monoclinic aluminum gallium titanium oxide Al₂Ga₂TiO₈ (C2/m, No. 12) / r²SCAN / highest zone-centre vibration of the computed cell 872.5 cm⁻¹ / energy of mixing from Ga4TiO8 and Al4TiO8 in the C2/m structure 6.706 meV/atom
triclinic Br₃ClORbV (P1, No. 1) / HSE06 / formation energy -1.55 eV/atom
monoclinic In₂S₄Te (C2/m, No. 12) / MACE-MPA-0+D3(BJ) (machine-learned potential) (remark: without LO-TO splitting) / highest zone-center phonon 334 cm-1
SiBiS3 (P-31m) / r2SCAN+D3(BJ) / electron effective mass 0.45 m_e
orthorhombic BaIn₂Se₂Te₂ (Cccm, No. 66) / r²SCAN / electron effective mass 0.37 m_e
zinc-blende MgO / SG4 / energy relative to the P63/mmc structure 85.87 meV/atom
tetragonal Nb-Ru compound Nb₅Ru (P4/mmm, No. 123) / r²SCAN / density 9.101 g/cm³ / mean distance to the nearest neighbour 2.804 Å / lattice constant a 3.239 Å / lattice constant c 9.835 Å / mean distance from the Nb site to its first shell of neighbours 2.921 Å
Mg2SiTe2Se2 (Fmm2) / PBEsol / shear modulus (Hill average) 9.85 GPa / Young's modulus (Hill average) 26.19 GPa / highest zone-centre vibration of the computed cell 411.3 cm⁻¹ / energy of mixing from Mg2SiSe4 and Mg2SiTe4 in the I-42m structure 6.495 meV/atom / Poisson's ratio (Hill average) 0.330 / longitudinal speed of sound in a polycrystal 3.155 km/s